First-principles data

When tetragonal Cd2 Mg1 S3 (space group No. 119) (under uniaxial strain of +1.5% in the [001] direction) is calculated with LDA, the mean atomic volume is 23 Å^3/atom.